We ran DFT (LDA) on the point defect Bi_Se in trigonal MoSeTe [P-3m1] (1 in 8) (remark: doubtful: it includes the strain energy of another functional's geometry) and found that its substitution energy is 2.0 eV. We ran DFT-PBE on CdZnW2O8 [P2] and found that its total (electronic + ionic) dielectric constant is 19. We ran DFT-PBEsol on cubic KF (110) [Fm-3m] (20.6 Å film) and found that its electron affinity (EA) is 0.8 eV. We ran PW91 on the point defect Sb_W in hexagonal ordered W0.5Mo0.5S2 [P-6m2] (1 in 4) (remark: doubtful: it includes the strain energy of another functional's geometry) and found that its substitution energy is 5.5 eV. We ran HSEsol on a two-dimensional structure of NaGaO2 (remark: doubtful) and found that its E_vac − E_VBM is 2.8 eV. When the point defect Mn_Co (next to 2 Co, 6 Ni and 4 Pt) in orthorhombic Co3Pt2Ni3 [Pmmm] (1 in 12) is calculated with DFT-PBEsol, the substitution energy is -0.3 eV. When a sheet of HfTiTe4 is calculated with DFT (LDA), the computed band gap is 0.0 eV. When orthorhombic Nb2Cd3Sb2P2 [Cmm2] is calculated with DFT (LDA) (remark: doubtful: it includes the strain energy of another functional's geometry), the ΔE_mix vs. P-43m Nb2Cd3P4 and P-43m Nb2Cd3Sb4 is -26.76 meV per atom.